Simulation summary

Task: estimate the HSE06 hybrid DFT result for Ta5WSn2 (P-4m2, No. 115).
Answer: DOS within ~0.4 eV of E_F 0.533 states/eV per atom

Q: What does revTPSS give for ZrMoCN (P3, No. 143)?
A: The DOS within ~0.4 eV of E_F is 0.462 states/eV per atom.